Compound & Symmetry & System & Theory & Result \\
\hline
CuI$_3$ & P$\bar{1}$, #2 & - & r2SCAN+D3(BJ)-ATM & D(E) averaged from about 0.4 eV below to about 0.4 eV above E$_F$ 0.535 states/eV per atom \\
Pt3AuZn4 & P4/mmm & (110) surface, 8.1 Å film & HISS & D(E) averaged from about 0.2 eV below to about 0.2 eV above E$_F$ 0.252 states/eV per atom \\